At the vdW-DF2 level, the BCl3 adsorption complex on clean Rh(111) (non-dissociative adsorption, θ = 1.01 nm⁻²) (remark: at best metastable, as a reacted form is lower in r2SCAN+rVV10) shows a shortest bond from adsorbate B to surface Rh of 2.11 Å.